Simulation summary

ScLa4Mg3(110) surface in P4/mmm, 8.2 Å film by PBEsol => surface formation energy 0.9 J m-2
GaRh2CaSi in P4/nmm by HISS => density of electronic states g(E) within roughly 0.2 eV on either side of the Fermi level 0.242 states/eV per atom
NpAsS(100) surface in P4/nmm, 3.8 Å film by PBEsol => surface formation energy 1.1 J m-2
Ti2Ni2Al in P4/mbm, (100) surface, 13.4 Å film by MS-B86bl => density of electronic states g(E) within roughly 0.2 eV on either side of the Fermi level 0.829 states/eV per atom